Within DFT-HSE06, the P_{O} defect in monoclinic ZrO₂ (Wyckoff position 4e, coordinated by 3 Zr and 1 O at an average distance of 2.21 Å) is found to have a d_NN(P–O) at q = +7 of 1.57 Å and an off-centre displacement of the P atom at charge +7 of 2.30 Å.